Simulation summary

| Formula | Symmetry | Method | Remark | Energy of mixing from Sc3AlN4 and In3AlN4 in the Pmmm structure [meV/atom] |
|---|---|---|---|---|
| Sc2InAlN4 | Pmmm | r2SCAN | doubtful: it includes the strain energy of another functional's geometry | 11.03 |